Within DFT-PBEsol, the (100) surface of MgPbO2 (P4/nmm) (6.0 Å film) is found to have a surface energy of 0.77 J m⁻².
A (001)-oriented surface of NiCoAs2 (Pnnm, No. 58) (7.2 Å film) was studied in DFT (LDA) (remark: doubtful: it includes the strain energy of another functional's geometry), where its surface energy equals 1.41 J m⁻².
Within DFT-PBEsol, a (010)-oriented surface of ordered Mg0.25Zn0.75O (Cm, No. 8) (4.9 Å film) is found to have a surface energy of 1.19 J m⁻².
A (100)-oriented surface of ordered W0.5Mo0.5 (Cmmm, No. 65) (9.4 Å film) was studied in DFT-PBE (remark: doubtful: it includes the strain energy of another functional's geometry), where its surface energy equals 3.60 J m⁻².
A (10-10)-oriented surface of FeCrSb2 (P-3m1, No. 164) (10.2 Å film) was studied in DFT-PBEsol, where its surface energy equals 1.34 J m⁻².
A (001)-oriented surface of NaCl-type TlI (7.1 Å film) was studied in revPBE, where its surface energy equals 0.02 J m⁻².
Within DFT-PBE, the (010) surface of InGa2P3 (Imm2) (17.7 Å film) (remark: doubtful: it includes the strain energy of another functional's geometry) is found to have a surface energy of 0.73 J m⁻².
The (010) surface of orthorhombic CaCl2 (Pnnm) (6.5 Å film) was studied in DFT-PBE, where its surface energy equals 0.23 J m⁻².
A (001)-oriented surface of orthorhombic PtSi (12.0 Å film) was studied in DFT-PBE, where its surface energy equals 1.43 J m⁻².
A (11-20)-oriented surface of ordered CdSe0.5Te0.5 (P3m1, No. 156) (6.7 Å film) was studied in DFT-PBE (remark: doubtful: it includes the strain energy of another functional's geometry), where its surface energy equals 0.20 J m⁻².
Within MS2, a (001)-oriented surface of orthorhombic MnP (Pnma, No. 62) (11.7 Å film) (remark: doubtful: it includes the strain energy of another functional's geometry) is found to have a surface energy of 1.97 J m⁻².
Within DFT-PBE, a (110)-oriented surface of Zr2CN (P4/mmm, No. 123) (4.7 Å film) is found to have a surface energy of 1.56 J m⁻².
A (110)-oriented surface of zinc-blende CdTe (4.6 Å film) was studied in vdW-DF (remark: doubtful: it includes the strain energy of another functional's geometry), where its surface energy equals 0.24 J m⁻².
A (100)-oriented surface of orthorhombic NiTiSi (12.3 Å film) was studied in DFT-PBE, where its surface energy equals 2.66 J m⁻².
Experimentally, InAs (F-43m) has a surface energy of 0.43 J/m² (single crystal, (110) face, indentation). Within LAK, a (10-10)-oriented surface of 2H-InAs (14.9 Å film) (remark: doubtful: it includes the strain energy of another functional's geometry) is found to have a surface energy of 0.51 J m⁻².
Within DFT (LDA), a (010)-oriented surface of C54 TiSi2 (4.1 Å film) (remark: doubtful: it includes the strain energy of another functional's geometry) is found to have a surface energy of 2.38 J m⁻².